Computed values

We ran PBE on LiBiZr₂O₆ (space group P4/mmm) (remark: without LO-TO splitting) and found that its top zone-centre optical mode is 750 cm-1.
We ran LDA on PdCo₂Si₆ (space group P3̄m1) (-1.5% biaxial strain in the (10-10) plane) and found that its volume is 13.2 Å³/atom.
When PbSnBi₂ (space group R3m) is calculated with MACE-MPA-0 (machine-learned potential) (remark: doubtful: it relaxed to a cell whose proportions differ from the given one's by over 8%), the enthalpy of formation is 0.10 eV atom⁻¹.
When ordered Cd₀.₅Hg₀.₅S (space group P3m1) (-1% uniaxial strain along [0001]) is calculated with PET-MAD-S 1.6 (machine-learned potential), the lowest optical-branch frequency at the BZ center (negative for an imaginary mode) is 28.80 cm-1.
When IrNi3Si2 (space group P-3m1) is calculated with PBE, the volume is 11.7 Å³/atom.
We ran PBE on ordered Hf₀.₅Zr₀.₅S₂ (space group Pc) and found that its enthalpy of formation is -1.48 eV atom⁻¹.
When Hf₄InAlC₂ (space group P6̄m2) is calculated with PBEsol, the volume is 16.7 Å³/atom.
When cobalt aluminide (space group Pm3̄m) (on the lattice of IrAl) is calculated with revTPSS (remark: doubtful), the spin polarisation in the vicinity of the Fermi level is 52.75 %.
We ran PBEsol on ordered Li₃Cd₀.₅Zn₀.₅ (space group R3̄m) (-2.4% biaxial strain in the (0001) plane) and found that its a is 4.448 Å, its unit cell dimension c is 22.66 Å, its density is 2.816 g/cc, its avg. NN distance rNN is 2.711 Å, its shortest Li–neighbor distance in the first coordination shell is 2.696 Å and its d_max from Li to its first coordination shell is 3.208 Å.
When ordered Ge₀.₅Si₀.₅O₂ (space group I4₁md) (+1.5% uniaxial strain along [001]) is calculated with PBEsol, the a is 6.066 Å, the unit cell dimension c is 5.660 Å, the density is 5.253 g/cc, the avg. NN distance rNN is 1.801 Å, the shortest O–neighbor distance in the first coordination shell is 1.779 Å and the d_max from O to its first coordination shell is 1.896 Å.
When a sheet of Bi2Te2S is calculated with HSE06@PBE, the computed lowest direct band-gap energy E_dir is 1.867 eV.
When SnS2O6 (space group Pa-3) is calculated with LDA (remark: without LO-TO splitting), the top zone-centre optical mode is 961 cm-1.
We ran r²SCAN on Y2VN2O2 (space group P-6m2) (at 2.5 GPa) and found that its volume is 12.8 Å³/atom.
When In₃Ga₃PAs₅ (space group Pmm2) is calculated with PET-OMat-S (machine-learned potential) (remark: without LO-TO splitting), the top zone-centre optical mode is 311 cm-1.
We ran PBE on HfN (space group P63/mmc) (+2.4% uniaxial strain along [0001], other dimensions held) (remark: doubtful) and found that its mean carrier speed at the Fermi energy is 4.986 10⁵ m/s.
We ran HSE06@PBE on PbZnSeTe (space group R3m) and found that its computed band-gap energy is 0.72 eV.
We ran GFN1-xTB (tight binding) on divanadium nitride (space group P4₂/mnm) and found that its lowest optical-branch frequency at the BZ center (negative for an imaginary mode) is -139.4 cm-1.
When NiPdIn2 (space group C2/m) is calculated with r²SCAN, the enthalpy of formation is -0.37 eV atom⁻¹.
When ScB₃N₄ (space group Pm) is calculated with GFN1-xTB (tight binding), the computed band-gap energy is 0.46 eV.
When B2 ScPt (space group Pm-3m) is calculated with PET-OMAD-S (machine-learned potential), the K0 is 137 GPa.
We ran MACE-MPA-0 (machine-learned potential) on SrSnS₃ (space group P6₃mc) and found that its enthalpy of formation is -0.92 eV atom⁻¹.
When W3TaS4Se4 (space group P3m1) is calculated with PET-OMAD-S (machine-learned potential) (remark: doubtful: it includes the strain energy of another functional's geometry), the enthalpy of formation is -0.79 eV atom⁻¹.
When Ca₃CoNb₂O₉ (space group P1) is calculated with PBE+U, the largest local magnetic moment (spin contribution) is 2.720 μ_B.
When CrMn₂GaN (space group P4/mmm) is calculated with LDA, the enthalpy of formation is -0.47 eV atom⁻¹.